[ωB97M-V/SMD//B3LYP-D4] the first transition state in the aqueous cleavage of the Sn-O bond of Sn(CH3)(OH)2-OSn(OH)2CH3 (a cluster model of a tin-oxo resist) by HO2⁻ (keeping its O-O bond), 3 further explicit waters, etchant at 1 mol/L, a path on which the metal first binds the new group; at this point: Sn-O forms and 2 H transfers: Sn–O(leaving group) Wiberg bond index = 0.41, charge of the central Sn in Knizia's intrinsic atomic orbital scheme = 1.81 e, intrinsic atomic orbital (IAO) charge of the departing oxygen = -0.88 e, WBI of the forming Sn–O bond = 0.24